First-principles data

Calculations on TaHfMoRh (space group P4mm) (lattice parameters set to TaNbMoRh values) with r2SCAN yield a resistivity at 300 K of 16 μΩ cm. With PBEsol, we obtain for Hf4Ga2CN (space group P-3m1) (on the lattice of Ti4Ga2CN) a density of states within about 0.2 eV of the Fermi level of 0.313 states/eV per atom.